{"formula": "(100)-oriented inverse spinel dizinc stannate surface", "sg": "P4122, #91", "xc": "r2SCAN meta-GGA", "surface energy per unit area [J/m^2]": 1.2}
{"formula": "orthorhombic La4Ga6O15 (lanthanum gallium oxide)", "sg": "Ima2, #46", "case": "(100) slab", "xc": "r2SCAN meta-GGA", "surface energy per unit area [J/m^2]": 1.3}
{"formula": "(11-26)-oriented ilmenite-type magnesium metagermanate surface", "sg": "R-3, #148", "xc": "r2SCAN+U", "surface energy per unit area [J/m^2]": 1.4}
{"formula": "(21-31)-oriented rhombohedral Y-Fe-Co compound Y2Fe12Co5 surface", "sg": "R-3m, #166", "xc": "r2SCAN meta-GGA", "surface energy per unit area [J/m^2]": 2.2}
{"formula": "(001)-oriented tetragonal Y-Pd-Au compound YPdAu2 surface", "sg": "P4/mmm, #123", "xc": "r2SCAN meta-GGA", "remark": "perhaps lowered by a distortion", "surface energy per unit area [J/m^2]": 1.0}
{"formula": "(011)-oriented orthorhombic Sc2SbSe surface", "sg": "Pmmn, #59", "xc": "r2SCAN meta-GGA", "surface energy per unit area [J/m^2]": 0.8}
{"formula": "hexagonal BaIn2O4 (barium indium oxide)", "sg": "P63, #173", "case": "(10-11) slab", "xc": "r2SCAN meta-GGA", "remark": "perhaps lowered by a distortion", "surface energy per unit area [J/m^2]": 0.9}
{"formula": "SrY2O4", "sg": "Cmcm", "case": "(131) surface", "xc": "r2SCAN meta-GGA", "surface energy per unit area [J/m^2]": 1.1}
{"formula": "tetragonal Ga2BiP (gallium bismuth phosphide)", "sg": "I-42d, #122", "case": "(211) slab", "xc": "r2SCAN+rVV10", "surface energy per unit area [J/m^2]": 0.8}
{"formula": "HfCoGa", "sg": "P-62m", "case": "(20-21) surface", "xc": "r2SCAN meta-GGA", "surface energy per unit area [J/m^2]": 2.1}
{"formula": "(131)-oriented orthorhombic Ba-Cu-Sn compound BaCuSn2 surface", "sg": "Cmcm, #63", "xc": "r2SCAN meta-GGA", "surface energy per unit area [J/m^2]": 0.6}
{"formula": "LiMg2Ag2", "sg": "Cmcm", "case": "(151) surface", "xc": "r2SCAN meta-GGA", "surface energy per unit area [J/m^2]": 0.9}
{"formula": "rhombohedral MgNi4O8 (magnesium nickel oxide)", "sg": "R-3m, #166", "case": "(01-12) slab", "xc": "r2SCAN+U", "remark": "may be polar", "surface energy per unit area [J/m^2]": 1.2}
{"formula": "SrPrAl3O7", "sg": "Cmm2", "case": "(221) surface", "xc": "r2SCAN meta-GGA", "surface energy per unit area [J/m^2]": 1.4}
{"formula": "(110)-oriented cubic La-Ni-Pb compound La12Ni6Pb surface", "sg": "Im-3, #204", "case": "no spin", "xc": "r2SCAN meta-GGA", "surface energy per unit area [J/m^2]": 0.8}
{"formula": "(211)-oriented cubic cadmium(II) selenide surface", "sg": "F-43m, #216", "xc": "r2SCAN+rVV10", "surface energy per unit area [J/m^2]": 0.6}
{"formula": "rhombohedral Ag3PbF6 (silver lead fluoride)", "sg": "R-3, #148", "case": "(10-14) slab", "xc": "r2SCAN meta-GGA", "surface energy per unit area [J/m^2]": 0.2}
{"formula": "(10-12)-oriented hexagonal ordered Ba1.5Sr1.5AsN surface", "sg": "P63/mmc, #194", "xc": "r2SCAN+rVV10", "remark": "perhaps lowered by a distortion", "surface energy per unit area [J/m^2]": 0.7}
{"formula": "(100)-oriented tetragonal Ba-Mg-Ag compound Ba5Mg4Ag4 surface", "sg": "I4/m, #87", "xc": "r2SCAN meta-GGA", "remark": "perhaps lowered by a distortion", "surface energy per unit area [J/m^2]": 0.5}
{"formula": "beta-VTeO4", "sg": "P21/c", "case": "(100) surface", "xc": "r2SCAN meta-GGA", "surface energy per unit area [J/m^2]": 0.3}
{"formula": "(101)-oriented tetragonal Ba-Ag-In-Sn compound Ba2Ag3InSn4 surface", "sg": "P-4m2, #115", "xc": "r2SCAN meta-GGA", "surface energy per unit area [J/m^2]": 0.6}
{"formula": "cubic Ca6HfO8 (calcium hafnium oxide)", "sg": "Fm-3m, #225", "case": "(100) slab", "xc": "r2SCAN meta-GGA", "surface energy per unit area [J/m^2]": 0.8}
{"formula": "(013)-oriented orthorhombic Nb-W-Mo compound NbW3Mo2 surface", "sg": "Imma, #74", "xc": "r2SCAN meta-GGA", "surface energy per unit area [J/m^2]": 3.4}
{"formula": "(001)-oriented monoclinic Sc4GeTe4 surface", "sg": "C2/m, #12", "xc": "r2SCAN+D4", "surface energy per unit area [J/m^2]": 0.4}